Calculations on the gas-phase dissociative electron attachment e⁻ + GaMe2(NC4H8) → GaMe(NC4H8) + CH3⁻ (ligand: pyrrolidino) with PBE0-D3(BJ)//ωB97X-D3(BJ) (remark: not checked against measurements) yield a thermochemical threshold at 0 K of 3.26 eV.
With r²SCAN, we obtain for aluminum- and silicon-doped Pca2_1 Hf₀.₅Zr₀.₅O₂ with the two dopants on 12.5% and 6.25% of the cation sites respectively and 3.12% of the O sites vacant for charge compensation (cell and ions relaxed to zero stress, single Hf₁₃Zr₁₃Al₄Si₂O₆₂ SQS cell, single-domain state, 1 along the long axis, 3 along P measured from the fluorite phase) (remark: not checked against measurements; the polar phase is strongly distorted; functionals disagree widely) a d33,f with in-plane substrate clamping, along c of -3.69 pm/V.